First-principles data

Formula	Method	Shortest distance across [Å]	Interface dipole [eV]
cubic Pt(111)/InSe(0001) (P6₃/mmc) interface	r²SCAN+rVV10	2.55	1.04
cubic Cr(100)/trigonal BaSb₂O₆(112̄0) interface	r²SCAN+rVV10	1.93	-0.78
cubic Au(111)/orthorhombic SnWO₄(010) interface	r²SCAN+rVV10	2.74	1.22
cubic PtAl(100)/cubic Ho₂O₃(100) interface	r²SCAN+rVV10	1.75	0.54